Computed values

According to r2SCAN molecular dynamics, the recoil ejection of Cl from the surface of reconstructed OH-terminated amorphous SiO2 surface after OH-to-Cl exchange at 0.7 nm⁻² (kick along the outward normal to the Cl atom, which has 1 Cl-Si bond to the surface and lies 0.81 Å below the highest atom, 1.45 nm² cell at 0 K, one trajectory after a recoil of 6.207 eV) (remark: a learned potential made the glass) has a rise of the Cl (at 10.3 fs) of 0.58 Å, a rise of the Cl (at 19.3 fs) of 1.01 Å, a rise of the Cl (at 32.8 fs) of 1.53 Å, a rise of the Cl (at 49.3 fs) of 2.01 Å, a rise of the Cl (at 73.3 fs) of 2.51 Å and a rise of the Cl (at 104.8 fs) of 3.02 Å.
According to r2SCAN molecular dynamics, the recoil ejection of Cl from the surface of AlN(0001), with NH2 on three in four of the top Al atoms and NH3 on the rest, then modified (NH2 replaced by Cl: 1.0 per nm²) (kick along the outward normal to the Cl atom, which has 1 Cl-Al bond to the surface and lies 0.22 Å below the highest atom, 1.00 nm² cell at 0 K, one trajectory after a recoil of 6.736 eV) has a rise of the Cl (at 68.78 fs) of 3.52 Å.